sapphire (aluminium oxide), Ag substituting for Al (Ag_Al), spin-polarized, total moment 1 μB at charge state -1 and 0 μB at charge state -2
functional: DFT-r2SCAN
remark: such barriers missed their lab check, and real ones can be far lower
classical capture barrier from the configuration-coordinate curves (electron capture at charge -1): 1.55 eV
Marcus capture barrier (electron capture at charge -1): 1.32 eV
Marcus capture barrier (hole capture at charge -2): 0.57 eV

Co (cobalt) (P6_3/mmc), sheared along [11-2-3] on (11-22), cell otherwise free to relax
functional: DFT-PBEsol
lowest phonon frequency (over a small supercell's wavevectors without the translations, negative if imaginary, at 10.5% shear strain): 3.31 THz

free-standing (100) slab of tetragonal (P42/nmc) Hf0.5Zr0.5O2 with 8 cation layers, indexed with a = 3.6 Å, b = 3.6 Å, c = 5.2 Å, alternating Hf/Zr layers, coverage of 1 HF per 37 Å² surface cell on each side
functional: PBEsol on r2SCAN+rVV10 geometries
remark: not checked against measurements
energy of the crystal that it was cut from relative to the bulk monoclinic (P21/c) phase: 106.7 meV per cation

amorphous phase of In-Ga-Zn-O with 10:1:1 cation stoichiometry, In atom (bonded to 5 O; 3.18 Å from the defect) at interstitial H (charge -1; as a hydroxyl; nearest metals In at 2.5 Å, In at 2.7 Å, In at 2.8 Å, Ga at 2.8 Å and Ga at 2.9 Å)
functional: HSE06 on r2SCAN geometries
remark: such values missed their lab check, which had only other elements; a learned potential made the glass; it may ionize in a larger cell; metals trap two of the electrons, and in HSE06 such forms are almost never as stable as charge +1
quadrupole coupling C_Q of ¹¹⁵In: -233 MHz